Compound, Case, Functional, Remark, Saddle-point distance R(H···O) of the bond formed in the reaction [Å], Saddle-point distance R(Ga···O) of the bond formed in the reaction [Å], TS bond length of the scissile O-H bond [Å], TS bond length of the scissile Ga-O bond [Å]
a-InGaZnO4 at a surface coverage of 6.9 OH/nm², "reaction OH* + AcOH → OAc* + H2O (surface group's replacement), 1.16 nm² surface cell", r2SCAN+rVV10, one patch of a glass that a learned potential made, 1.14, 2.88, 1.28, 1.86